DFT results

A Mg interstitial defect in Sc2(CN2)3 (R-3c) was studied in r2SCAN (remark: with one Sc atom pushed out of its site), where its insertion voltage V_ins (one Mg atom added) equals -0.38 V and its excess volume of the cell with one added Mg atom over the pristine cell equals -14.4 Å3. Within r²SCAN+rVV10, a Mg interstitial defect in Cd2ZnSe2S (Cmc2_1) (remark: with one Cd atom pushed out of its site) is found to have an insertion voltage V_ins (one Mg atom added) of -0.54 V and an excess volume of the cell with one added Mg atom over the pristine cell of 20.0 Å3. A Mg interstitial defect in Sr6Cu3N5 (P4_2mc) was studied in r2SCAN (remark: with one Cu atom pushed out of its site), where its insertion voltage V_ins (one Mg atom added) equals -0.98 V and its excess volume of the cell with one added Mg atom over the pristine cell equals 45.5 Å3. Within r2SCAN, interstitial Mg in WC-type VN (P-6m2) is found to have an insertion voltage V_ins (one Mg atom added) of -4.96 V, an excess volume of the cell with one added Mg atom over the pristine cell of 16.4 Å3 and a net cell magnetic moment change ΔM for one added Mg atom of 0.00 Bohr magnetons. Within r2SCAN, interstitial Mg in SrGe4O9 (P321) is found to have an insertion voltage V_ins (one Mg atom added) of 0.69 V, an excess volume of the cell with one added Mg atom over the pristine cell of 13.9 Å3 and a net cell magnetic moment change ΔM for one added Mg atom of 0.00 Bohr magnetons. Within r2SCAN, interstitial Mg in zircon-type YAsO4 (I41/amd) is found to have an insertion voltage V_ins (one Mg atom added) of 0.22 V, an excess volume of the cell with one added Mg atom over the pristine cell of 15.9 Å3 and a net cell magnetic moment change ΔM for one added Mg atom of 0.00 Bohr magnetons.